Formula, Space group, Case, Functional, Remark, Result, lab value
BaC8 (barium carbide), Fddd, -, r2SCAN, doubtful: it includes the strain energy of another functional's geometry, formation energy -0.2 eV per atom, -
LiMnSi2O6, C2/c, -, PBE+U, -, formation energy -2.8 eV per atom, -
ordered RbCl0.8I0.2, P4/mmm, at 1 GPa, SCAN, -, computed band gap 4.6 eV, -
InGa2PAs2, P3m1, -, r2SCAN, -, volume 24 Å³ per atom, -
Al3PAsSb, P3m1, at 8 GPa, r2SCAN, -, lowest optical phonon at the zone centre (negative if imaginary) 49.62 cm⁻¹, -
In2B4N3P3, Cm, -, PBE+D3(BJ), -, density of states within about 0.4 eV of the Fermi level 0.173 states/eV per atom, -
Mo, P63/mmc, -, PBE, -, density 9.872 g/cm³; mean distance to the nearest neighbour 2.759 Å; lattice constant a 2.759 Å; lattice constant c 4.896 Å; mean distance from the Mo site to its 12 nearest neighbours 2.840 Å, Mo (Im-3m): density 10220 kg/m³ (>99% pure)
LiCoAs, P4/nmm, -, PBEsol, -, density 5.657 g/cm³; mean distance to the nearest neighbour 2.431 Å; lattice constant a 3.691 Å; lattice constant c 6.067 Å; mean distance from the Co site to its 4 nearest neighbours 2.318 Å, -
intermetallic Be8VZn4, I4/mmm, -, PBE, -, lattice constant a 7.775 Å; lattice constant c 4.399 Å, -
Ba3ZrSn2O9 (barium zirconium tin oxide), P4/mmm, -, MACE-MPA-0 (machine-learned potential), -, bulk modulus 137 GPa, -
SiC (silicon carbide), Fm-3m, on the lattice of GeC, r2SCAN, -, density of states within about 0.2 eV of the Fermi level 0.284 states/eV per atom; mean Fermi velocity 6.248 10⁵ m/s; elastic constant C11 63.69 GPa; elastic constant C12 82.25 GPa; elastic constant C44 191.6 GPa, -
Mo6AlSi (molybdenum aluminum silicide), Pm-3, -, PET-MAD-S 1.6 (machine-learned potential), -, formation energy -0.3 eV per atom, -